| compound | symmetry | case | functional | remark | formation energy [eV] |
|---|---|---|---|---|---|
| Nb6InS8 | P3 | neutral S-on-Nb antisite (site 1 of 2), 30-atom cell, from the pure elements | r2SCAN+SOC | doubtful: it includes the strain energy of another functional's geometry | 3.5 |
| Co2PtNiAl4 | R-3m | neutral Co-on-Ni antisite, 32 atoms per supercell, pure elements as reference | PBEsol | - | 0.0 |
| Sn2Pt2S5Se3 | Pm | neutral Sn vacancy (next to 5 S and 1 Se), 24-atom cell, from the pure elements | vdW-DF | doubtful: it includes the strain energy of another functional's geometry | 4.5 |
| WSSe | Pnma | neutral vacancy on the W sublattice, 24 atoms per supercell, pure elements as reference | HSE06+D3(BJ) | doubtful: it includes the strain energy of another functional's geometry | 6.1 |
| IrIn2 | Fm-3m | neutral interstitial Ir, in the iridium-rich limit, using a cell of 24 atoms | PBEsol | - | -0.1 |
| Ca2PtAl3 | R-3m | neutral Ca-on-Al antisite, 24 atoms per supercell, pure elements as reference | r2SCAN | - | 1.9 |
| Hf2VS4Te2 | - | neutral vanadium-on-Te antisite in a sheet, 27 atoms per supercell, pure elements as reference | vdW-DF2 | doubtful: it includes the strain energy of another functional's geometry | 2.6 |
| magnesium pyrovanadate | C2/c | neutral vacancy on the O sublattice (site 3 of 4), 44 atoms per supercell, pure elements as reference | r2SCAN | - | 5.8 |
| ZrNi3Ge2Si2 | Pm | neutral vacancy on the Ge sublattice (6-fold site), 32 atoms per supercell, pure elements as reference | PET-OMAD-S (machine-learned potential) | - | 0.2 |
| VSnS4 | P2/c | neutral S-on-Sn antisite, 24 atoms per supercell, pure elements as reference | rVV10 | - | 1.7 |
| Mo3Rh5 | Amm2 | neutral Rh vacancy (site 3 of 3), 32-atom cell, Rh-rich | r2SCAN | - | 3.0 |
| In5Al3Sb8 | Cm | neutral Al interstitial, 48-atom cell, from the pure elements | r2SCAN+rVV10 | doubtful: it includes the strain energy of another functional's geometry | 2.3 |
| YScInN3 | Imm2 | neutral vacancy on the In sublattice, 30 atoms per supercell, pure elements as reference | MACE-MPA-0 (machine-learned potential) | - | 2.9 |
| BaZnO2 | Cmcm | neutral Ba vacancy, 32-atom cell, from the pure elements | r2SCAN | - | 7.7 |
| Au3Cu8 | C2/m | neutral vacancy on the Au sublattice (next to 12 Cu), in the gold-rich limit, using a cell of 33 atoms | HSE06 | doubtful: it includes the strain energy of another functional's geometry | 1.4 |
| PbSn2ZnS4 | Cm | neutral vacancy on the Sn sublattice (3-fold site), 32 atoms per supercell, pure elements as reference | PET-OMAD-S (machine-learned potential) | - | 1.6 |